Crystal; System; Theory; Remark; Zero-field splitting D (spin-spin part only) [MHz]; Size of the zero-field splitting E (spin-spin part only) [MHz]
zinc-blende indium(III) phosphide; S–vacancy defect pair (S_P–V_In), net charge 0, S = 1 spin state, roughly Cs-symmetric; r2SCAN on HSE06 geometries; "such values missed their lab check; the ground state is unsure; not corrected for spin contamination; values under 150 MHz may be the supercell's"; -994; 136
wurtzite gallium(III) nitride; antisite N on the Ga sublattice, -2 charge state, S = 1, near-C1 symmetry; PBEsol on HSE06 geometries; "such values missed their lab check; the state is in doubt; the ground state is unsure; not corrected for spin contamination"; 17153; 508